With r2SCAN meta-GGA, we obtain for Sc6S5 (C2/m) an elastic shear modulus of 52 GPa and an E-modulus of 133 GPa.

Calculations on AuAlO2 (R-3m) (temperature: 300) with r2SCAN meta-GGA yield a highest principal lattice thermal conductivity (LTC) at 300 K from an r2SCAN phonon BTE calculation of 40.60 W/(m·K), an isotopically pure average lattice thermal conductivity at 300 K (r2SCAN, BTE) of 38.84 W/(m·K), a four-phonon (4ph) share of scattering among the phonons responsible for heat transport at 300 K from the Peierls–Boltzmann equation in r2SCAN of 12.0 %, a mean free path above which phonons carry half of the heat at 300 K (Boltzmann transport, r²SCAN) of 47.6 nm, a BTE-calculated LTC along the a axis at 300 K using r2SCAN of 40.60 W/(m·K) and a phonon thermal conductivity along b at 300 K from r²SCAN Boltzmann transport calculations of 40.60 W/(m·K).